Computed values

(1 0 2)-oriented chalcopyrite Ga2AsP surface (I-42d), outermost layer Ga2AsP, subsurface Ga2AsP, from the bulk band edges
functional: HSE06
electron affinity: 3.46 eV

CuNb13O33 (C2/m), nitrogen-on-oxygen substitution (N_O), Wyckoff 4i, x = 0.18, y = 0, z = 0.11, growth conditions giving the defect its lowest formation energy
functional: r2SCAN with HSE06 band edges
remark: further charges may be stable; By its imaginary polar vibration the perfect crystal would distort at 0 K, and these numbers are for the undistorted form
ΔE_f(q = -1) with the Fermi energy at the VBM: 4.48 eV